## CsN₂ (space group I4/mmm)
r²SCAN results
remark: without LO-TO splitting
highest Γ-point phonon frequency: 2016 cm^-1

## Cl₂Mn (space group C2/m), [100] axis strained uniaxially by +2%
rev-vdW-DF2 results
unit cell dimension a: 6.433 Å
unit cell dimension b: 3.629 Å
c-axis lattice parameter: 5.739 Å
calculated density: 3.119 g/cm³
mean distance to the closest neighbouring atom: 2.518 Å
shortest Cl–neighbor distance in the first coordination shell: 2.518 Å
observed: unstrained Cl2Mn (R-3m): density 2.98 g/cm³ (given as specific gravity)

## Ba₂NbO₆Ru (space group Fm3̄m)
MACE-MPA-0 (machine-learned potential) results
volume per atom: 13.9 Å^3/atom

## HfZrCN (space group P-6m2), -3% biaxial strain in the (0001) plane, other dimensions held
AM05 results
total density of states (TDOS) at E_F: 0.239 states/eV per atom
strain energy: 45.89 meV/atom
average of the two in-plane principal stresses (tension taken as positive): -21.39 GPa